DFT results

HSE predicts that the point defect Cu(i)⁰ in AsGa4Sb3 (space group P-4m2) (32-site supercell, all Δμ = 0 relative to the elemental phases) (remark: doubtful: it includes the strain energy of another functional's geometry) has a formation energy E_f of 1.74 eV. HSE predicts that the point defect In(La)⁰ in La2NiIn10 intermetallic (space group I4/mmm) (26-site supercell, all Δμ = 0 relative to the elemental phases) (remark: doubtful: it includes the strain energy of another functional's geometry) has a formation energy E_f of 2.22 eV.